DFT results

## amorphous SiO2 surface with 4.1 OH nm⁻², etch step (*O)3Si(OH) + HCl(g) + H2O(g) → (*O)3SiCl + H2O(g) + H2O(g) (HCl replacing OH, with H2O as the proton's relay), initial d(Si–O) = 1.59, 1.61, 1.64, 1.65 Å at one Si site, 1.45 nm² supercell
r2SCAN+rVV10 results
remark: this method missed its lab check on barriers; a higher saddle may lie on the way; one patch of a glass that a learned potential made; one site of one small amorphous model; the saddle covers only a later part of the step; the saddle covers only part of the step; the surface is metastable, as it has a lower form
energy barrier of the back reaction from the adsorbed products: 0.19 eV

## amorphous indium gallium zinc oxide with an atomic ratio of In:Ga:Zn = 4:2:3, Zn atom (bonded to 3 O; to 4 O without the defect; 2.50 Å from the defect) at interstitial H (charge -1; as a hydroxyl; nearest metals Ga at 2.3 Å, Zn at 2.5 Å, Zn at 2.5 Å, Zn at 2.5 Å and Ga at 2.6 Å)
HSE06 on r2SCAN geometries results
remark: such values missed their lab check; a learned potential made the glass; it may ionize in a larger cell; metals trap two of the electrons, and in HSE06 such forms are almost never as stable as charge +1; the sign means little, as η is near 1
QCC C_Q for Zn-67: -13.2 MHz